Simulation summary

According to r2SCAN ΔSCF on r2SCAN+rVV10 geometries, a Hf atom (in C4H12HfN2; bonded to 2 N, and to 4 O of the surface) of the adsorbed product of the step O-H* + O-Hf(NMe2)3* → (O)2Hf(NMe2)2* + HNMe2 (earlier: Hf(NMe2)4 binds at O-H and loses NMe2 as HNMe2) on amorphous HfO2 with 6.7 OH per nm² (coverage 0.84 per nm²) (remark: not checked against measurements; one small patch, and a learned potential made the glass; the product may have lower forms; less sure for a transition metal in a compound) has a Hf 4f7/2 core-level shift referenced to Hf bound to 4 N in gaseous TDMAH of 0.05 eV, a Hf 4f7/2 ΔBE (initial state) relative to Hf bonded to 4 N in gaseous tetrakis(dimethylamino)hafnium of 0.79 eV and a ΔEFS, final-state Hf 4f7/2 shift relative to Hf with 4 N neighbors in free Hf[N(CH3)2]4 of -0.74 eV.